Q: What does r²SCAN give for AcBiCs₂Te₄ (No. 10)?
A: The directional harmonic mean hole mass ⟨1/m_h*⟩⁻¹ is 0.595 m_e, the G_H is 13.80 GPa, the isotropic Young's modulus in the Voigt–Reuss–Hill (VRH) scheme is 35.06 GPa, the polycrystalline Poisson's ratio ν (Hill average) is 0.271, the longitudinal sound velocity v_l (polycrystalline) is 2.779 km s⁻¹ and the speed of sound (shear waves, polycrystal) is 1.558 km s⁻¹.

Task: estimate the r²SCAN result for Al₅B₂GaIn₂P₁₀ (No. 8).
Answer: effective mass of electrons 0.19 m_e

Task: estimate the r²SCAN result for the neutral Au self-interstitial (Auᵢ) in Au₃Zr (No. 59) (32-atom cell).
Answer: largest displacement magnitude among host-lattice atoms 1.506 Å

Task: estimate the GGA-PBEsol result for a neutral Ta-on-Te antisite (Ta_Te) in K₃SeTaTe₃ (No. 160) (32-atom cell, from the pure elements).
Answer: formation enthalpy 7.19 eV

Task: estimate the SCAN+rVV10 result for a S dopant on a C site (S_C) (next to 2 Hf, 3 Ta and 1 V) in C₄HfTa₄V (No. 10) (1 in 16) (remark: doubtful: it includes the strain energy of another functional's geometry).
Answer: energy of substitution 1.24 eV

Task: estimate the LDA result for Cl substituting for O (site 2 of 6) in NbTi3O8 (Pmm2) (1 in 16) (remark: doubtful: it includes the strain energy of another functional's geometry).
Answer: energy of substitution 2.60 eV

Q: What does r²SCAN give for a Ge dopant on a C site (Ge_C) (site 1 of 3) in C₃NNb₆ (No. 146) (1 in 12)?
A: The energy of substitution is 3.54 eV.

Task: estimate the r²SCAN result for a Li dopant on a Fe site (Li_Fe) in L12-ordered Fe₃Pt (1 in 24) (remark: doubtful: the cells may differ in a second way, such as a distortion that only some of them made, so their differences needn't come from the stated change).
Answer: electronic density of states near the Fermi level (within about 0.4 eV) 0.700 states/eV per atom and near-E_F spin polarization -69.84 %

Q: What does PET-OMat-S+D3(BJ) (machine-learned potential) give for Hf₅S₆Se₄ (No. 12)?
A: The mean atomic volume is 22.8 A^3/atom.

Task: estimate the HISS result for Ga₂LaRu₂ (No. 139).
Answer: electronic density of states near the Fermi level (within about 0.4 eV) 0.300 states/eV per atom

Task: estimate the MS1 result for a Cr dopant on a Pb site (Cr_Pb) (6-fold site) in red lead (Pb₃O₄) (1 in 12) (remark: doubtful: it includes the strain energy of another functional's geometry).
Answer: energy of substitution -2.87 eV

Task: estimate the GGA-PBEsol result for a (100)-oriented surface of Cd₂S₂Se₃Zn₃ (No. 44) (6.0 Å film).
Answer: ionization energy 5.58 eV